monoclinic BeCdSeTe (space group Cc) was studied in HISS (remark: doubtful: it includes the strain energy of another functional's geometry), where its alloy formation enthalpy from the I-42d parent compounds Be2SeTe and Cd2SeTe equals 27.80 meV per atom.